DFT results

Ga2AlAs3 (P21); r2SCAN+D4; computed largest Eg near the Fermi energy 1.354 eV; computed HOMO-LUMO gap 1.354 eV